HSE06 run on tetragonal PtCoSi (space group P4/nmm) finished: cell volume per atom = 12.4 Å³ per atom
r²SCAN+rVV10 run on tetragonal CrAl3 (space group I4/mmm) (remark: not the ground state) finished: cell volume per atom = 14.5 Å³ per atom